Within r2SCAN with HSE06 band edges, a N-for-O substitution in TiGeO4 [Cmmm] (Wyckoff position 4h (0.2, 0, 0.5)) is found to have a zero phonon line (electron capture at charge 0) of 1.49 eV, a relaxation energy (electron capture at charge 0) of 1.16 eV, a mean phonon energy (electron capture at charge 0) of 68 meV, a lower bound on the Huang Rhys factor (electron capture at charge 0) of 17.2 and a classical barrier to nonradiative capture (electron capture at charge 0) of 0.02 eV. The C–Ti complex (C(N)–Ti(Al)) in AlN (aluminium nitride) was studied in PBE0, where its transition level above valence band (+1/0) equals 1.05 eV and its transition level above valence band (0/-1) equals 5.08 eV.